low-density amorphous InGaZnO$_4$ (5.24 g/cm³), O atom (neighbours Ga at 1.79 Å (which has 4 O), Ga at 1.92 Å (5 O), In at 2.23 Å (4 O); 3.41 Å from the defect) at an O vacancy with one H 3.9 Å away (charge 0; as H on metal; the missing O was bonded to 1 In, 2 Ga and 1 Zn; the metals nearest to the vacant site are In at 2.0 Å, Zn at 2.3 Å, Zn at 2.4 Å, In at 2.6 Å and Zn at 3.5 Å) | DFT-r2SCAN (remark: not checked against measurements; a learned potential made the glass; it may ionize in a larger cell; this form is never the stable one in HSE06) | isotropic ¹⁷O hyperfine coupling -41.0 MHz | principal ¹⁷O hyperfine value (smallest in size) -34.3 MHz | principal ¹⁷O hyperfine value (middle in size) -34.6 MHz | principal ¹⁷O hyperfine value (largest in size) -54.1 MHz
baddeleyite (ZrO$_2$), Au$_{\mathrm{Zr}}$ center, spin state with total moment 1 μB for defect charge -2 and 0 μB for defect charge -3, metastable form of the defect at charge -3 | DFT-r2SCAN (remark: the host also self-traps holes; such energies were too low in their lab check) | vertical emission energy if radiative (hole capture at charge -3) 1.60 eV | vertical photoionization energy (hole release from charge -2) 4.13 eV
Ru(0001), with a quarter layer of O in hcp hollows (2×2), band of the Ru-O stretch of O bonded to four Ru (one mode per cell) at the reacting site after the step RuCp2 → Ru(C5H5)* + C5H5*, 1.0 nm² cell | r²SCAN+rVV10 (remark: the product may have lower forms) | mean length of the stretching bonds 2.045 Å | Cartesian force constant between the bond's two atoms (along the bond) 7.7 eV/Å²
Aurivillius-phase SrBi2Ta2O9 in Cmc21, Ir on Ta's site | DFT-HSE06 | distance from the Ir atom to its nearest neighbour, O (charge +4) 1.77 Å | displacement of the Ir atom from the lattice site (charge +4) 0.10 Å | distance from the Ir atom to its nearest neighbour, O (charge +1) 1.82 Å | displacement of the Ir atom from the lattice site (charge +1) 0.09 Å | distance from the Ir atom to its nearest neighbour, O (charge 0) 1.82 Å | displacement of the Ir atom from the lattice site (charge 0) 0.08 Å